Calculated properties

Task: estimate the DFT (r2SCAN) result for a Mn interstitial defect in zinc-blende AlP.
Answer: nearest-neighbour Mn–P distance, charge state +2 2.39 Å and nearest-neighbour Mn–P distance, charge state +1 2.35 Å